According to r2SCAN, the (11-20) surface of YScSe2 (R3m) (9.6 Å film) has a work function φ of 3.15 eV.
According to HSE06, the (110) face of Ni₃Ga₂Al (P4/mmm, #123) (6.1 Å film) has a work function φ of 4.76 eV.
At the HISS level, the (101) face of Pt₄AgCu₅ (P4/mmm, #123) (5.4 Å film) shows a work function φ of 4.85 eV.
According to PBEsol, the (11-20) face of Ti₂PtAgAl₂ (P-6m2, #187) (4.4 Å film) has a work function φ of 4.68 eV.
At the HSE06 level, a sheet of Hf3Se2 shows a work function φ of 3.88 eV.
At the HSE06 level, the (001) surface of AgS2 (Pa-3) (12.2 Å film) shows a work function φ of 5.53 eV.
At the r²SCAN+rVV10 level, the (010) face of Ti₂CoNiSi₂ (Pmc2₁, #26) (13.8 Å film) shows a work function φ of 3.78 eV.
At the r2SCAN level, the (110) surface of TaMo (I4/mmm) (11.2 Å film) shows a work function φ of 4.02 eV.
According to r²SCAN+SOC, the (001) surface of Sc2W2C3 (C2/m) (10.3 Å film) has a work function φ of 4.37 eV.
At the HSE03 level, the (11-20) face of PdNiIn₂Bi (P3m1, #156) (6.7 Å film) shows a work function φ of 4.20 eV.
According to PBEsol, the (10-11) surface of ThSi2 (P6/mmm) (10.7 Å film) has a work function φ of 3.88 eV.
According to SOGGA, the (110) face of Sr₄ZnIn (P4/mmm, #123) (11.2 Å film) has a work function φ of 2.72 eV.